Au5Zn2 (C2/c, #15), (100) surface, film thickness 12.7 Å by r2SCAN+SOC => average DOS within approximately ±0.2 eV of the Fermi level 0.332 states/eV per atom